DFT results

- Si3Ge (P-4m2) with N on 4.17% of the Si sites (1.5×10²¹ cm⁻³), ordered alloy, periodic array of neutral dopants, site beside 4 Si, at the undoped r2SCAN lattice, site symmetry m, no spin-orbit coupling: r2SCAN meta-GGA (remark: not checked against measurements; another form is close in energy, and other methods may prefer it; one dopant per cell can't show mixed charge states) number of free carriers per dopant in the host's bands 0.00
- amorphous SiC:H with a hydrogen content of 42 at.% (simulation cell Si₄₀C₄₄H₆₀), reaction Si-C + NH3 → Si-NH2 + H-C of one molecule with one Si-C bond, at one 1.91 Å bond picked for a low transition state and for a low product, with the attacked Si bonded to 1 H and 3 C, and the leaving C to 1 H and 3 Si at angles of 101°, 103° and 131° to the bond, with the molecule beside it, before it reacts: r²SCAN+rVV10 (remark: the glass is a bond-switching model) distance from the attacked Si to the leaving C 1.92 Å, distance from the attacked Si to the molecule's N 3.75 Å, distance from the molecule's N to the transferred H 1.02 Å, distance from the leaving C to the transferred H 4.16 Å
- free pair of neutral titanium and cadmium atoms, state: lowest found, energy reference: free atoms: scalar-relativistic MP2 (remark: not checked against measurements) interaction energy (2.2 Å apart) 1.511 eV, interaction energy (2.4 Å apart) 0.707 eV, interaction energy (2.6 Å apart) 0.382 eV
- free-standing HfO₂ slab (parent phase: antipolar orthorhombic Pbca, orientation: (211), cation layers: 5), indexed with a = 10.0 Å, b = 5.2 Å, c = 5.0 Å, coverage of 8 H₂O per 89 Å² on each surface: r²SCAN+rVV10 (remark: not checked against measurements) mean bond length of O bound to 3 cations (at the surface) 2.12 Å, mean Bader charge of O bound to 3 cations (at the surface) -1.32 e, mean bond length of O bound to 4 cations (at the surface) 2.15 Å, mean Bader charge of O bound to 4 cations (at the surface) -1.33 e, mean bond length of OH bound to 1 cation (at the surface) 2.14 Å, mean Bader charge of OH bound to 1 cation (at the surface) -0.69 e
- α-cristobalite SiO2(101) with 4.9 single silanols per nm², etch step (*O)HfF3 + HF(g) → *OH + HfF4(g) (HF breaking the last Hf-O back bond; once the site has reacted with 2 HF; Hf in place of the reacting Si atom; the site also has a dative bond to *OH), 1.63 nm² cell: rev-vdW-DF2//r²SCAN+rVV10 (remark: not checked against measurements; the reference surface relaxed to a lower form) adsorption energy before reaction (negative if bound) -0.69 eV, reaction energy (from the separated reactants to the separated products) 0.69 eV, reaction energy (from the separated reactants to the separated products, at the best site found) 0.57 eV, reaction energy (from the separated reactants to the adsorbed products, before desorption) -0.65 eV, desorption energy of the gaseous product 1.34 eV
- gaseous Mo(allyl)(CO)2, name: (allyl)dicarbonylmolybdenum: r²SCAN-D4//ωB97X-D3(BJ) (remark: a ground state's spin is unsure) electronic energy of the quartet relative to the doublet 0.22 eV
- third intermediate in the aqueous cleavage of the Si-N bond of Si(NH2)2F-NHSiH3 (a cluster model of silicon nitride) by H2F3⁻, 3 further explicit waters, etchant at 1 mol/L, associative path; at this point: adduct: B3LYP-D4/C-PCM Si-N distance (bond to the leaving group) 1.805 Å, Si-O distance (new bond) 1.864 Å, angle between the new bond and the bond to the leaving group 94 degrees
- adsorbed HF on a bare monoclinic ZrO₂ (001) surface, coverage 0.93 per nm², reacted: split into F (on Zr) and H (on O), 1 F-H bond opened: r²SCAN+rVV10 (remark: not checked against measurements; the surface is metastable, as it has a lower form) reactive adsorption energy from the gas (negative if exothermic) -3.00 eV
- Ta₂N (tantalum heminitride) (#164), randomly distributed Al_Ta substitutional defects, defect-to-lattice-site ratio 3.0:100, corresponding to 5% of the tantalum positions: r²SCAN on PBEsol geometries rough share of the projected density of states at the Fermi level (on Ta) 94 %, rough share of the projected density of states at the Fermi level (on N) 6 %, rough share of the projected density of states at the Fermi level (on Al) 0.0 %
- gas-phase ion-pair formation e⁻ + TeCl(OEt) → TeCl⁻ + OEt⁺ (rearranged) + e⁻: PBE0-D3(BJ)//ωB97X-D3(BJ) (remark: not checked against measurements) thermochemical threshold energy at 0 K 6.22 eV
- gas-phase ion-pair formation e⁻ + Mo(PhEt)2 → Mo(PhEt)⁻ + PhEt⁺ + e⁻, PhEt: ethylbenzene: B2GP-PLYP-D3(BJ)//ωB97X-D3(BJ) (remark: not checked against measurements) thermochemical threshold energy at 0 K 12.06 eV
- bare Ru(0001) surface, band of the up-and-down vibration of H bonded to three Ru (one mode per cell) at the reacting site after the step EtSH → SEt* + H* (EtSH dissociates at a bond to H), 1.0 nm² surface cell: DFT (PBEsol) (remark: such values missed their lab check in r2SCAN+rVV10; the product may have lower forms) harmonic wavenumber 1194 cm-1